Calculated properties

elementary step HCOOH(ad) → CHOH(ad) + O(ad) on acac-modified Mo(321) (ligand density 1.8 nm⁻²), 1.67 nm² cell, acac: acetylacetonate | harmonic transition-state theory on r2SCAN+rVV10//rev-vdW-DF2 (remark: the same calculation in rev-vdW-DF2 missed its lab check on clean surfaces' barriers; the layer has a lower arrangement that the search missed; any barrier to entering the layer is left out) | log10 of the reactive sticking probability at 300 °C, assuming no blocking by the layer 0.0